Calculations on Pb₂CdSnSe₄ (R3m, #160) (under uniaxial strain of -1.6% in the [0001] direction) with PBEsol (remark: without LO-TO splitting) yield a highest Γ-point phonon frequency of 156 cm⁻¹.
Calculations on CaZn₇O₈ (P3m1, #156) (biaxial ε_∥ = +2.25%, (101̄0) plane) with r2SCAN (remark: without LO-TO splitting) yield a highest Γ-point phonon frequency of 551 cm⁻¹.
Calculations on NbIr (Cmmm, #65) with MACE-MPA-0 (machine-learned potential) (remark: without LO-TO splitting) yield a highest Γ-point phonon frequency of 194 cm⁻¹.
With PET-MAD-S 1.6 (machine-learned potential), we obtain for Sr₅CaO₆ (C2/m, #12) (remark: without LO-TO splitting) a highest Γ-point phonon frequency of 438 cm⁻¹.
With HISS, we obtain for BaSb₂O₆ (Pbam, #55) (remark: without LO-TO splitting) a highest Γ-point phonon frequency of 833 cm⁻¹.
With PBEsol, we obtain for ordered Ga₀.₄In₀.₆N (R3m, #160) (remark: without LO-TO splitting) a highest Γ-point phonon frequency of 682 cm⁻¹.
Calculations on Sm₂ZnGa (P4/mmm, #123) with HSE06 (remark: without LO-TO splitting) yield a highest Γ-point phonon frequency of 142 cm⁻¹.
Calculations on Ga₂GeSe (I4̄2d, #122) (at a pressure of 4 GPa) with PBEsol (remark: without LO-TO splitting) yield a highest Γ-point phonon frequency of 309 cm⁻¹.